First-principles data

formula  space group  system  method  static εr  expt.
Sr2OsH6  #225  -  r²SCAN+D3(BJ)-ATM  9.4  -
Cs2Pb2O3  I213  -  PBEsol  10.5  -
CsMg4PAs2  P4/mmm  -  r2SCAN  12.2  -
Cs4Na4Po3Te  I4mm  -  PBEsol  9.1  -
K2CdSnBr6  #146  -  r2SCAN  16.8  -
Mg2CdZnO4  #121  +1.6% biaxial strain in the (001) plane  r²SCAN+D3(BJ)  7.3  -
HfThCl8  #119  +1% biaxial strain in the (110) plane  PBEsol  12.7  -
RbIn2TlSe4  #187  +2% biaxial strain in the (10-10) plane  r2SCAN  20.3  -
Rb2CdF4  I4/mmm  +1.6% biaxial strain in the (001) plane  r²SCAN+D3(BJ)-ATM  13.2  -
PbZrO3  P21/m  at 8 GPa  PBEsol  25.9  PbZrO3 (Pbam) at ambient pressure: static permittivity 110 (antiferroelectric)
KBe2BO3F2  #155  -  r²SCAN+D3(BJ)  5.0  -
Mg2SnGeN4  #31  -1.5% uniaxial strain along [100], other dimensions held  PBEsol  9.7  -